r2SCAN predicts that Cs3KAuCl3 in #123 has a CBM effective mass of 0.88 m0.

LDA gives NaLi2AsBr6 in #148 (remark: doubtful) a CBM effective mass of 0.97 m0.